crystal  space group  method  result
Fe2NiTe3  R-3c  GGA-PBEsol  density of states within about 0.4 eV of the Fermi level 0.936 states/eV per atom; shear modulus (Hill average) 63.26 GPa; Young's modulus (Hill average) 164.1 GPa; highest zone-centre vibration of the computed cell 247.6 cm⁻¹; Poisson's ratio (Hill average) 0.297; longitudinal speed of sound in a polycrystal 4.915 km/s
Pr2Sn2O5S2  I4/mmm  GGA-PBEsol  density of states within about 0.4 eV of the Fermi level 1.073 states/eV per atom; spin polarisation near the Fermi level 96.63 %; largest spin moment on one atom 1.868 μB